- monoclinic SrPbO$_{2}$ (strontium lead oxide) (C2/c, monoclinic): DD-RSH-CAM with spin-orbit coupling calculated lowest direct band-to-band transition energy minus band gap in DD-RSH-CAM 0.00 eV
- rhombohedral Hf$_{3}$Pb$_{4}$TeO$_{13}$ (R3m, rhombohedral): DFT-r2SCAN (remark: without LO-TO splitting) highest phonon wavenumber at q = 0 (without LO–TO splitting) 806 cm-1
- orthorhombic intermetallic PrCuGa$_{2}$ (Cmmm, orthorhombic): DFT-r2SCAN cell volume per atom 19.7 Å3/atom
- monoclinic ErOHSe (P2$_{1}$/m, monoclinic): r2SCAN+rVV10 heat of formation -2.23 eV/atom
- Zr10Ga3Sb3 (P-62m): r2SCAN+rVV10 elongation of the equilibrium crystal shape 1, degree of flatness of the equilibrium particle shape 1.09, percentage area of the main crystallographic form in the equilibrium habit 35 %, weighted surface energy of the Wulff shape 1.86 J m-2, formation energy of a 5-nanometer particle -0.438 eV/atom, ECS sphericity 0.96
- monoclinic intermetallic La$_{3}$RuSn (Pm, monoclinic): DFT-r2SCAN cell volume per atom 30.6 Å3/atom
- monoclinic Al$_{2}$Si$_{2}$O$_{7}$ (C2/c, monoclinic): r2SCAN+rVV10 K$_{0}$ 148 GPa
- orthorhombic ordered In$_{2}$Se$_{0.5}$S$_{2.5}$ (Imma, orthorhombic): DFT-r2SCAN K$_{0}$ 56 GPa
- trigonal intermetallic MgPt$_{2}$Ga$_{2}$ (P-3m1, trigonal), (0001) surface plane: DFT-r2SCAN surface formation energy 1.21 J m-2
- Ta4Nb2C5 (C2/m): DFT-PBEsol G-modulus 183 GPa, Young's modulus 451 GPa
- cubic intermetallic Rh$_{7}$Sn (Fm-3m, cubic): DFT-r2SCAN heat of formation -0.14 eV/atom
- orthorhombic intermetallic Ba$_{2}$Bi$_{3}$ (Immm, orthorhombic): DFT-r2SCAN net spin moment 0.00 μB per atom
- monoclinic intermetallic Ce$_{2}$Cu$_{2}$Zn (C2/m, monoclinic), (11-2) surface plane: DFT-r2SCAN work function φ 2.90 eV
- tetragonal ordered Mg$_{0.5}$Zn$_{0.5}$S (P-4m2, tetragonal): r2SCAN+rVV10 heat of formation -1.29 eV/atom
- Cd4OS3 (Pmn21), Sb on S's site: r2SCAN, against HSE06's band edges donor energy level below the bottom of the conduction band 0.78 eV, E$_{A}$ − E$_{V}$ 1.42 eV
- rhombohedral BiScTe$_{3}$ (bismuth scandium telluride) (R3m, rhombohedral): HSE06+D3 cell volume per atom 29.9 Å3/atom
- tetragonal Ga$_{4}$GeSb$_{2}$Te (I-42m, tetragonal), As incorporated on the Ge sublattice: a hydrogen-like model (on r2SCAN+rVV10's band mass) (remark: a hydrogen-like estimate) deepest defect level from the nearest band edge (HSE06) 0.01 eV, HSE06 dopant donor ionization energy E$_{C}$ − E$_{D}$ 0.01 eV
- orthorhombic Ba$_{2}$OBr$_{2}$ (Ibam, orthorhombic): DFT-HSE06 calculated minimum direct band gap 4.78 eV, calculated energy gap including spin-orbit interaction 4.61 eV, calculated density 4.67 g/cm^3, signed distance to the hull of all other phases (positive above) -36 meV per atom
- Ti2V2C3 (C2/m): DFT-PBEsol cell volume per atom 10.6 Å3/atom
- HfZr2N (Cmc21), (021) surface: r2SCAN+rVV10 surface formation energy 2.40 J m-2
- C14 Laves phase KAu2 (P63/mmc): DFT-r2SCAN net spin moment 0.00 μB per atom
- orthorhombic CaNb$_{3}$O$_{6}$ (calcium niobium oxide) (Immm, orthorhombic): DFT-HSE06 calculated minimum direct band gap 0.50 eV
- alpha-TiY$_{2}$O$_{5}$: DFT-HSE06 calculated minimum direct band gap 5.39 eV, calculated density 4.76 g/cm^3, signed distance to the hull of all other phases (positive above) -29 meV per atom
- Li12AuPa3Se16 (C2): r2SCANh calculated E$_{gap}$ 1.18 eV